First-principles data

Calculations on the Sc-Ag-Ga-Bi compound ScAg3GaBi3 (P3m1) with r2SCAN+rVV10 yield a formation energy of -0.17 eV/atom. With r²SCAN, we obtain for Ba3Sr2La10Al6Mo4O35 (Immm) a crystal density of 6.55 g/cc, a decomposition energy (negative if stable) of 78 meV per atom and a cohesive energy per atom of 6.42 eV/atom. With r2SCAN+U, we obtain for NiBF6 (P1) (remark: the magnetic order is undecided) a maximum local magnetic moment of 1.75 μ_B, a μ_0M_s of 0.11 T and a ferromagnetic stabilization energy relative to the lowest competing magnetic order of 0.0 meV per magnetic atom. With HSEsol, we obtain for YbHgO2 (ytterbium mercury oxide) (P2/c) a formation energy of -2.07 eV/atom.